[PBEsol + Kubo-Greenwood] cubic Rh (Fm-3m, no. 225), S randomly substituted for Rh, c = 5.8/100 per lattice site, no phonons, direction-averaged (remark: many defects may have changed form on relaxing): residual (zero-temperature) resistivity = 24.8 micro-ohm cm, specific residual resistivity of the defects ρ0/c = 4.3 μΩ cm per % of sites
[LDA + Kubo-Greenwood on PBEsol geometries] cubic Al (Fm-3m, no. 225), F randomly substituted for Al, c = 12.0/100 per lattice site, no phonons, direction-averaged (remark: the lattice partly rebuilt itself on relaxing): residual (zero-temperature) resistivity = 39.1 micro-ohm cm, specific residual resistivity of the defects ρ0/c = 3.3 μΩ cm per % of sites
[PBEsol + Kubo-Greenwood] cubic Cu (Fm-3m, no. 225), Ti randomly substituted for Cu, c = 2.9/100 per lattice site, no phonons, direction-averaged: residual (zero-temperature) resistivity = 28.4 micro-ohm cm, specific residual resistivity of the defects ρ0/c = 9.8 μΩ cm per % of sites
[LDA + Kubo-Greenwood on PBEsol geometries] cubic CoSi2 (Fm-3m, no. 225), Ni randomly substituted for Co, 25.1 defects per 100 lattice sites, i.e. 75% of the Co sublattice, static lattice, directionally averaged (remark: the extrapolation to zero broadening is over 20% unsure; functionals differ widely on it): residual (zero-temperature) resistivity = 5.7 micro-ohm cm, specific residual resistivity of the defects ρ0/c = 0.23 μΩ cm per % of sites
[PBEsol + Kubo-Greenwood] Mo (Im-3m), randomly placed Ge atoms on Mo sites, 6.0 per 100 lattice sites, atoms at rest, averaged over directions: residual (zero-temperature) resistivity = 44.3 micro-ohm cm, specific residual resistivity of the defects ρ0/c = 7.4 μΩ cm per % of sites
[LDA + Kubo-Greenwood on PBEsol geometries] cubic Al3Sc (Pm-3m, no. 221), Ge randomly substituted for Al, 5.8 defects per 100 lattice sites, i.e. 8% of the Al sublattice, static lattice, directionally averaged: residual (zero-temperature) resistivity = 13.8 micro-ohm cm, specific residual resistivity of the defects ρ0/c = 2.4 μΩ cm per % of sites